DFT results

DFT-PBEsol gives cubic CdO2 ((110) in-plane biaxial strain of -2.4%) (remark: without LO-TO splitting) a highest-frequency Γ mode without LO–TO splitting of 872 cm^-1.